Al2 Hg1 (Fm-3m, cubic) was studied in WC, where its mean density of states in a window of roughly ±0.4 eV centred on EF equals 0.253 states/eV per atom.
NaBC (P-6m2) was studied in PBEsol+D3(BJ), where its C13 equals 5.09 GPa, its C33 equals 233.7 GPa, its C44 equals 53.20 GPa, its Voigt-Reuss-Hill Poisson ratio ν_VRH equals 0.183, its polycrystalline longitudinal elastic wave velocity vl equals 10.53 km/s and its polycrystalline transverse sound velocity equals 6.558 km/s.
Si1 Ti1 Zn1 (Cmcm, orthorhombic) was studied in PET-OMAD-S (machine-learned potential), where its lowest zone-center optical phonon frequency (negative if imaginary) equals 105.6 cm^-1.
Within PBEsol+D3, Ge1 Mg2 Se4 (I-42m, tetragonal) (remark: doubtful: it relaxed to a cell whose proportions differ from the given one's by over 8%) is found to have a V/N of 26.0 Å³ per atom.
Cu2 Mo1 Ru3 (P4/mmm, tetragonal) was studied in PBEsol, where its C33 equals 264.1 GPa, its C44 equals 161.3 GPa, its intraband plasma frequency ωp (isotropic average) equals 6.236 eV, its basal-plane Drude plasma energy ħω_p equals 6.933 eV, its Drude plasma energy ħω_p along the c axis equals 4.531 eV and its direction-averaged ρλ equals 5.347 10⁻¹⁶ Ω m².
Within r2SCAN+rVV10, Pt8 Re1 (I4/mmm, tetragonal) is found to have a mean density of states in a window of roughly ±0.2 eV centred on EF of 1.184 states/eV per atom.
Within r2SCAN, Al1 Ga1 Se3 Te1 Zn1 (P1, triclinic) is found to have an electron effective mass m* of 0.19 m_e.
Br3 Ga1 K1 (C2/m, monoclinic) was studied in PBEsol, where its ΔEf equals -1.33 eV per atom.